First-principles data

| Compound | Case | Theory | Remark | Initial-state O 1s core-level shift (CLS) from the mean O binding energy in the defect-free film [eV] | ΔEB(O 1s, initial state) with respect to the same site in the defect-free cell [eV] |
|---|---|---|---|---|---|
| low-density a-InGaZnO4 model with ρ = 5.53 g·cm⁻³ | O atom (bonded to 2 In, 1 Ga and 1 Zn; 3.40 Å from the defect) at interstitial H (charge +1; as a hydroxyl; nearest metals Ga at 2.3 Å, In at 2.8 Å, In at 2.9 Å, In at 3.2 Å and In at 3.3 Å) | DFT (r2SCAN) | not checked against measurements; a learned potential made the glass; without the cell's charged background, about 0.2 eV higher per unit of positive charge; with the core hole its sign may differ | 0.05 | 0.06 |